amorphous InGaZnO₄ surface with OH at an areal density of 6.9 nm⁻², Zn atom (in C2H5Zn; bonded to C, and to 2 O of the surface) of the adsorbed product of the step O-H* + ZnEt2 → O-ZnEt* + C2H6, coverage = 0.86/nm2 / PBEsol ΔSCF on r²SCAN+rVV10 geometries (remark: not checked against measurements; one small patch, and a learned potential made the glass; the surface is metastable, as it has a lower form; the product may have lower forms) / core-level Zn 2p3/2 binding-energy shift (relative to Zn bonded to 2 C in gaseous ZnEt2) -1.59 eV